MgZnSe2 (R-3m) | DFT (PBEsol) | computed minimum direct band gap 0.623 eV
boron nitride (Fm-3m, No. 225) | PET-OMAD-S (machine-learned potential) | energy relative to zinc blende 1684 meV per atom